First-principles data

Calculations on an O vacancy near the interface of amorphous HfO2 on amorphous InGa3Zn2O8 (2.5 Å into the amorphous InGa3Zn2O8 from interface 1) with DFT-HSE06 (remark: one site in one model; one charge is only metastable; the glass itself may hold the carrier; includes a wider rearrangement of the stack; a lower structure may be missing; this method missed its lab check) yield a thermodynamic charge-state transition energy (+2/+1) measured from the valence band top of amorphous InGa3Zn2O8 of 3.24 eV.

Calculations on near-interfacial H_i defect in an a-Al2O3/a-InGa3Zn2O8 stack (depth of 0.6 Å in amorphous InGa3Zn2O8 from interface 1, 1 O neighbor(s) in charge state +1, 1 Zn neighbor(s) in charge state -1) with HISS (remark: one site in one model; one charge is only metastable; the glass itself may hold the carrier; its depth differs with its charge; the same calculation in HSE06 missed its lab check) yield a thermodynamic charge-state transition energy (+1/-1) measured from the valence band top of amorphous InGa3Zn2O8 of 4.23 eV.